formula & space group & functional & mean interband ε2 from 800 to 2500 nm \\
\hline
tetragonal CuNi3Y2As4 & P-4m2, No. 115 & DFT-r2SCAN & 31 \\
Ca3Pt7B2 & R-3m & DFT-r2SCAN & 44 \\
rhombohedral Zn15Au2Zr2 & R-3m, No. 166 & DFT-r2SCAN & 43 \\
YCu4Al8 & I4/mmm & DFT-r2SCAN & 58 \\
orthorhombic Pt2Rh3Mo3 & Pmmm, No. 47 & DFT-r2SCAN & 87 \\
orthorhombic CuRhZr & Imm2, No. 44 & DFT-r2SCAN & 25 \\
orthorhombic ReTaSi & Ima2, No. 46 & DFT-r2SCAN & 32 \\
orthorhombic SnSrBaGe & Amm2, No. 38 & DFT-r2SCAN & 8.1 \\